Computed values

Formula	System	Method	Remark	Result
amorphous HfO$_2$ with 6.7 OH/nm²	reaction O-H* + Hf(NMe2)4 → O-Hf(NMe2)3* + HNMe2 (Hf(NMe2)4 = tetrakis(dimethylamido)hafnium) at a full inhibitor layer of butyltrihydroxysilane (bound by Si(nBu)(OH)3 + OH* → SiC4H11O3* + H2O; 4.2 per nm²), less one molecule per cell,, 1.19 nm² supercell	ωB97M-V//r2SCAN+rVV10	not checked against measurements; one patch of a glass that a learned potential made; the inhibitors move aside, over an unknown barrier; the reference layer relaxed to a lower form	transition-state energy (relative to the separated reactants) 1.79 eV; activation barrier (from the adsorbed state) 2.84 eV; shift of the transition-state energy by the inhibitor (inhibited less uninhibited surface, each at its best site) 3.92 eV; reaction energy (from the separated reactants to the adsorbed products) 0.69 eV; reaction energy (from the separated reactants to the separated products) 0.05 eV
bare W(110)	reaction LaCp3 → C15H14La* + H* (by C-H scission; LaCp3 = tris(cyclopentadienyl)lanthanum) at a full inhibitor layer of butanethiol (bound by BuSH → C4H9S* + ½ H2; 6.1 per nm²), less one molecule per cell,, 1.48 nm² cell	optB88-vdW//r2SCAN+rVV10	not checked against measurements; the inhibitors move aside, over an unknown barrier; the reference layer relaxed to a lower form; the top may be a constrained point on the way into the layer	transition-state energy (relative to the separated reactants) 3.29 eV; shift of the transition-state energy by the inhibitor (inhibited less uninhibited surface, each at its best site) 5.99 eV